First-principles data

With OFR2, we obtain for Pt2Si3 (space group P63/mmc) (+1% uniaxial strain along [11-20]) a reflectance R at λ = 589 nm of 47.57 %, a n(589 nm) of 2.918, a k (589 nm) of 2.629, a n(193 nm) of 2.076 and a k (193 nm) of 2.021.